cubic Rh [Fm-3m], C-H pair (interstitial C and interstitial H), supercell: 108 sites, separation: 4.67 Å, shared host neighbors: none, Rh neighbors: 6 for C, 6 for H
functional: PBEsol on rescaled r²SCAN geometries
remark: not checked against measurements
binding energy (positive for attraction): -0.015 eV